Relaxed structures from a DFT study of rock-salt MgO with 4 Be for Mg in 16 formula units; one quasi-random cell, (111) film at -1% biaxial strain

They can include metastable forms, forms that only their symmetry keeps from distorting, and reference structures, such as a clean host or a free molecule. Many lattices were held, and may come from another functional. Learned potentials proposed many of the starting structures, and made any amorphous part.

A crystal, started in the rock salt structure (4 Be, 12 Mg and 16 O atoms), loosely relaxed in PBEsol while clamped as a (111) film:
32
Lattice="4.1896 4.1243 4.2615 4.2431 4.2254 -4.1841 -4.048 4.1197 -4.2287" pbc="T T T"
Be 0.632 6.861 -6.803
O 0.19 8.209 -6.226
O 2.244 10.227 -6.223
Be 2.506 8.63 -5.868
O 2.265 8.325 -4.309
Mg 0.02 4.182 -4.164
Mg -1.914 6.216 -4.157
Mg 0.18 8.227 -4.151
Mg 2.123 6.202 -4.147
Mg 4.288 8.338 -4.082
O 0.079 6.216 -4.026
O 4.384 10.481 -4.035
Mg 2.21 4.061 -2.125
O 2.16 6.054 -2.083
Mg 4.197 6.112 -2.08
O 4.144 8.208 -2.064
O 2.169 10.25 -2.068
O 6.256 10.451 -2.114
O -0.146 4.126 -2.025
Mg 0.152 6.258 -2.016
Mg 6.232 8.371 -1.977
Be 2.687 8.767 -1.821
Be 0.526 8.573 -0.498
O 2.134 8.321 -0.327
Mg 2.183 6.199 -0.083
O 0.024 1.866 -0.037
O 2.07 4.092 0.068
O 4.189 6.199 0.069
Mg 6.313 6.288 0.129
O 6.187 8.273 0.066
Mg 4.1 6.22 2.109
O 4.041 4.17 2.258

A crystal, started in the rock salt structure (4 Be, 12 Mg and 16 O atoms), loosely relaxed in PBEsol while clamped as a (111) film:
32
Lattice="4.1238 4.1747 4.1213 4.2211 4.2422 -4.2308 -4.026 4.1029 -4.1819" pbc="T T T"
Be 0.633 6.766 -6.765
O 2.202 10.264 -6.323
O 0.277 8.183 -6.231
Mg 4.237 8.3 -4.262
Mg 2.21 10.388 -4.26
Mg -1.884 6.195 -4.247
Mg 2.1 6.185 -4.177
Mg 0.196 8.208 -4.154
O 4.307 10.413 -4.121
O -2.117 4.13 -4.027
O 0.081 6.193 -4.05
O 2.226 8.315 -3.955
Be 2.641 8.757 -2.483
Be -1.85 4.412 -2.397
Mg 2.24 4.032 -2.178
Mg 4.145 6.139 -2.153
O 4.089 8.207 -2.153
O 2.13 10.245 -2.157
O 6.182 10.394 -2.215
O -0.241 4.089 -2.078
O 2.13 6.016 -2.103
Mg 6.189 8.353 -2.116
Mg 0.128 6.22 -2.038
Be 0.477 8.588 -0.465
Mg 2.134 6.165 -0.123
Mg 4.139 8.329 -0.11
O 6.132 8.279 -0.074
O 0.009 1.877 -0.044
O 2.059 4.074 -0.019
O 4.14 6.193 -0.041
Mg 4.04 6.222 1.99
O 4.046 4.156 2.23

A crystal, started in the rock salt structure (4 Be, 12 Mg and 16 O atoms), relaxed in PBEsol while clamped as a (111) film:
32
Lattice="4.1766 4.1739 4.1174 4.2388 4.2419 -4.2321 -4.0437 4.1032 -4.1806" pbc="T T T"
O 0.299 8.326 -6.477
Be 1.838 7.898 -6.1
O 2.188 8.322 -4.6
O 0.1 6.175 -4.387
Mg 0.184 8.305 -4.273
Mg 2.268 10.338 -4.335
O 2.413 4.213 -4.168
Mg 2.289 6.287 -4.24
Be 4.107 12.058 -3.883
O 0.287 8.289 -2.26
O 0.232 4.187 -2.176
Mg 0.038 6.179 -2.184
O 2.169 6.419 -2.164
Mg 4.307 6.383 -2.222
O 4.372 8.506 -2.165
O 2.384 10.4 -2.191
Mg 0.142 2.109 -2.07
O -1.923 2.152 -2.105
Mg 2.21 4.196 -2.098
Be 3.843 9.933 -1.824
Be 1.732 7.953 -1.728
O 2.171 8.278 -0.261
Mg 0.05 4.21 -0.067
O 2.196 4.238 -0.066
O 0.094 6.299 -0.106
O 4.275 6.281 -0.114
Mg 2.011 2.033 0.029
O 0.05 2.212 -0.02
Mg 2.162 6.268 0.007
Mg 4.232 8.285 -0.048
O 2.102 2.231 2.024
Mg 2.197 4.242 2.051
